Computed values

* rutile-type iridium(IV) oxide, neutral Vac(Ir) defect, 24-atom cell, Ir-rich: DFT (LDA) (remark: doubtful: it includes the strain energy of another functional's geometry) defect formation enthalpy ΔH_f 3.82 eV
* BaTiN2 [P4/nmm, tetragonal], neutral Vac(N) defect (4-fold site), 32-atom cell, from the pure elements: mBEEF (remark: doubtful: it includes the strain energy of another functional's geometry) defect formation enthalpy ΔH_f 3.09 eV